First-principles data

With r²SCAN with spin–orbit coupling, we obtain for triclinic ZrS₂Br₂ (P1̄) a valence spin splitting of 0.00 meV, a valence spin splitting coefficient α of 0.00 eV Å, a conduction spin splitting of 0.00 meV and a conduction spin splitting coefficient α of 0.00 eV Å. With HSE06, we obtain for Ta2NiTe5 (Cmcm) a theoretical band gap with spin-orbit coupling of 0.00 eV. Calculations on C6H8Cl4N4Pd (P21/c) with r²SCAN+rVV10 yield an electrons per atom (filled shells, Pd 4d) of 8.8, a band centre from the valence band top (filled shells, Pd 4d) of -1.36 eV, an electrons per atom (filled shells, C 2p) of 2.7, a band centre from the valence band top (filled shells, C 2p) of -5.64 eV, an electrons per atom (filled shells, N 2p) of 3.1 and a band centre from the valence band top (filled shells, N 2p) of -7.00 eV. Calculations on monoclinic zinc succinate (C2/c) with r2SCAN yield a gap slope with pressure of -419 meV/GPa, a theoretical gap slope with log volume of 2.59 eV, a theoretical least direct gap slope with log volume of 2.31 eV and a hydrostatic bulk modulus of 6.2 GPa. Calculations on orthorhombic YScPt₄Si₂ (Amm2) with r2SCAN yield a permittivity at 633 nm (ε1) of 13 and a permittivity at 633 nm (ε2) of 19. With r2SCAN, we obtain for Ba2CrTaS6 (Fm-3m) a distance to the next valence band of its spin of 0.00 eV. Calculations on MgNiAu2O6 (C2/c) with r²SCAN+U yield a states at the Fermi level of 0.33 per eV per atom. Calculations on cubic Zr₃Al₂O (P4₁32) with r2SCAN yield an interband ε2 (3 eV) of 18 and an interband ε2 (5 eV) of 9.4. Calculations on RuAl6 (Cmcm) with r2SCAN yield a field gradient Vzz (Ru) of 2.55 ×10²¹ V/m², a field gradient's asymmetry (Ru) of 0.01, a quadrupole coupling size (Ru) of 28.4 MHz and a highest NQR line (Ru) of 8.52 MHz. With r2SCAN, we obtain for orthorhombic CaCuAg₂Al₂ (Cmmm) a permittivity at 633 nm (ε1) of -6.4 and a permittivity at 633 nm (ε2) of 12. Calculations on triclinic C₁₀H₁₄B₂Cl₄N₂O₄Pt (P1̄) with r²SCAN+rVV10 yield a mean Bader basin volume (N) of 13.4 Å³, a mean Bader basin volume (H) of 4.2 Å³, a mean Bader basin volume (Pt) of 21.3 Å³, a mean Bader basin volume (B) of 2.0 Å³, a mean Bader basin volume (C) of 10.9 Å³ and a mean Bader basin volume (O) of 19.1 Å³. Calculations on cubic Ba₃Ir₄Ge₄ (I4̄3m) with r2SCAN yield a field gradient Vzz (Ba) of -29.6 ×10²¹ V/m², a field gradient's asymmetry (Ba) of 0.00, a quadrupole coupling size (Ba) of 169 MHz, a highest NQR line (Ba) of 84.4 MHz, a field gradient Vzz (Ge) of -8.68 ×10²¹ V/m² and a field gradient's asymmetry (Ge) of 0.00. Calculations on orthorhombic ScRhB₄ (Cmmm) with r2SCAN yield a nearest neighbours (B–B) of 1.69 Å, a nearest neighbours (Rh–B) of 2.20 Å and a nearest neighbours (Sc–B) of 2.53 Å. With HSE06, we obtain for orthorhombic BaDy₂NiO₅ (Immm) (remark: 4f moments left out) a sizes of the largest moments within atomic spheres (Ni) of 1.63 μB. With r2SCAN, we obtain for Y8C3As2 (C2/m) a net moment of 0.25 μB per atom. With r²SCAN+rVV10, we obtain for K2CuNbSe4 (Fddd) a mean Bader charge (K) of 0.83 e, a mean Bader charge (Cu) of 0.34 e, a mean Bader charge (Nb) of 1.62 e and a mean Bader charge (Se) of -0.91 e.